dehydrated amorphous SiO2 surface exposing strained silicon atoms and bearing 1.4 free OH groups per square nanometer, O atom (in CH3O; bonded to C, and to Si of the surface) of reacted SiPh(OMe)3 (split into C8H11O2Si (on O) and CH3O (on Si)), coverage 0.69 per nm² / r2SCAN on r2SCAN+rVV10 geometries (remark: one small patch, and a learned potential made the glass; the surface is metastable, as it has a lower form; other products may be lower) / Bader charge of O (ground state): -1.38 e / Bader charge of O (with the core hole, counting its charge): -0.77 e / adsorbate's gain of Bader electrons with the core hole (which overstates the charge transfer): 0.15